Calculated properties

Q: What does r²SCAN+rVV10 give for the reaction HfCp2Me2 → Hf(C5H5)2Me* + Me* (HfCp2Me2 = bis(cyclopentadienyl)dimethylhafnium) at a full inhibitor layer of aniline (bound by aniline → C6H6N* + ½ H2; 2.7 per nm²), less one molecule per cell, on bare W(110) (1.48 nm² cell)?
A: The reacting Hf-C distance at the transition state is 3.28 Å, the reacting Hf-W distance at the transition state is 4.85 Å and the reacting C-W distance at the transition state is 3.10 Å.